Calculated properties

At the SCAN+rVV10 level, Zr2V3Cr (R-3m) shows a volume of 15.8 Å^3/atom. At the HSE06 level, Ag<sub>2</sub>AuIn (F-43m) (remark: doubtful: it includes the strain energy of another functional's geometry) shows a formation energy of -0.13 eV atom⁻¹.